compound, symmetry, case, method, result, observed
SnO2, I-42d, -, SevenNet-l3i5+D3(BJ) (machine-learned potential), formation energy -1.31 eV per atom, SnO2 (P42/mnm): formation enthalpy = -577.6 kJ/mol (298 K)
cubic ZnTe, -, -, GW (G0W0@PBE), calculated band-gap energy 1.95 eV, band gap = 2.26 eV (298 K)
NbBiAg2O6, #148, pressurized to 2 GPa, r2SCAN meta-GGA, V/N 12.6 Å³ per atom, -
ordered SrZr0.5Ti0.5O3, #124, -, HSE06 hybrid DFT, calculated band-gap energy 4.13 eV, -
In6P5As, #8, -, r2SCAN meta-GGA, formation energy -0.37 eV per atom, -
α-MnNaO2, #12, -, rSCAN, magnetization M 0.00 μB per atom, -
Sn2PbBaO6, #107, -, DFT (PBEsol), V/N 13.9 Å³ per atom, -
Ba2ZnN2, I4/mmm, -, PBEsol+D3, electron effective mass m* 0.85 m_0, -